{"formula": "O vacancy with 2 added H atoms near the monoclinic HfO2(001)/amorphous SiO2 interface", "case": "m-HfO2 side of interface 1, defect-interface separation 5.9 Å", "xc": "r²SCAN", "remark": "one site in one model; its depth differs with its charge; not checked against measurements", "binding energy (positive if bound) relative to 2 separate atoms of interstitial H 4.7 Å into the monoclinic HfO2 (Fermi level at mid-gap of monoclinic HfO2) [eV]": 2.41, "binding energy (positive if bound) relative to 2 separate atoms of interstitial H 4.7 Å into the monoclinic HfO2 (Fermi level at the CBM of monoclinic HfO2) [eV]": 1.26}